Computed values

At the PBEsol+DMFT level, a (110)-oriented Ti$_{2}$MnFe surface (P4/mmm) (4.1 Å thick layer) shows a calculated electronic band gap of 0.0 eV.
According to DFT (PBEsol), a (010)-oriented VNiGe surface (P2$_{1}$/m) (4.0 Å thick layer) has a surface energy γ of 2.1 J m⁻².
According to DFT (r2SCAN), a (10$\bar{1}$0)-oriented Ti$_{3}$AgTe$_{6}$ surface (R$\bar{3}$) (7.6 Å thick layer) (remark: doubtful: it includes the strain energy of another functional's geometry) has a surface energy γ of 0.4 J m⁻².
According to hybrid DFT (HSE06), a neutral Te vacancy (site 1 of 7) in Hg2Zn5Te7 (R3m) (42-atom cell) (remark: doubtful: the cell, or its vacuum, may be too small for this result) has a calculated widest band gap in the vicinity of the Fermi level of 0.370 eV and a calculated occupied-unoccupied gap of 0.370 eV.
According to BEEF-vdW, Zr$_{2}$Ta$_{3}$Fe (R$\bar{3}$m) has a density of states within about 0.4 eV of the Fermi energy of 0.892 states/eV per atom.
According to PET-OMat-S (machine-learned potential), CdHg2Se2Te (Cmc21) has a ΔE$_{f}$ of -0.3 eV/atom.
According to hybrid DFT (HSE06), a (10-10) film of Mn3Cu4Ge2 (about 12 Å thick (on the ordered crystal's own axes), with Pd for the outermost Cu) has a net spin moment of 1.3 Bohr magnetons per atom.
According to PBEsol+DMFT, Mn$_{2}$Cu$_{2}$N (P4/mmm) has a calculated electronic band gap of 0.0 eV.
At the DFT (r2SCAN) level, Zn incorporated on the Cu sublattice (site 3 of 3) in Sr$_{2}$LaCu$_{9}$ (C2/m) (1 of 27 replaced) shows a density of states within about 0.4 eV of the Fermi energy of 0.495 states/eV per atom.
According to HSE12s, Cs$_{2}$Cu$_{2}$CrTe$_{4}$ (C2/m) has a calculated electronic band gap of 0.0 eV.
According to PET-OMat-S (machine-learned potential), VFe$_{2}$SnPb$_{2}$ (Amm2) has a Voigt–Reuss–Hill shear modulus of 53.19 GPa, a modulus of elasticity (Hill average) of 126.7 GPa, a Γ-point frequency of the computational cell's topmost phonon branch of 271.0 cm^-1, a formation energy referenced to the Cmmm phases of VFe$_{2}$Sn$_{3}$ and VFe$_{2}$Pb$_{3}$ of -3.080 meV per atom, a Poisson's ratio from the Hill-averaged bulk and shear moduli of 0.191 and a longitudinal wave velocity of the polycrystalline aggregate of 3.785 km/s.
At the DFT (r2SCAN) level, Ge incorporated on the Sb sublattice (next to 3 Ga and 1 In) in InGa$_{7}$P$_{6}$Sb$_{2}$ (Pm) (1 of 4 replaced) (remark: doubtful) shows a substitution energy E$_{sub}$ of 0.4 eV.